Computed values

[r2SCAN] Ge dangling bond (backed by two Ge and one O) with P in place of the Ge near the interface of HfO2 on Ge(001), bottom interface Ge(001)/HfO2, no. 2, 0.3 Å on the Ge side (remark: one site in one model; one charge is only metastable; the same calculation in HSE06 missed its lab check): Et − Ev (0/-1), Ge = 0.72 eV
[TASK] missing O atom near the interface of an Al2O3 film on Ge(001), interface 2 (bottom Ge(001) face against a-Al2O3), d = 3.4 Å into the Al2O3, site bonded to 3 Al atoms (remark: one site in one model; one charge is only metastable; a nearby site is lower; a lower state of another sort isn't counted; includes a wider rearrangement of the stack; not converged with the cell's size; the same calculation in HSE06 missed its lab check): Et − Ev (+1/0), Ge = 0.98 eV